{"compound": "GaSb-I", "system": "manganese at an interstitial site (Mn_i), chemical potentials referenced to the elemental phases", "method": "rev-vdW-DF2 with HSE06 band edges", "remark": "an unsure finite-size correction; a lower state may be missing; not checked against measurements", "formation energy with Fermi level in mid gap [eV]": 2.04, "most stable charge with Fermi level in mid gap [e]": 1}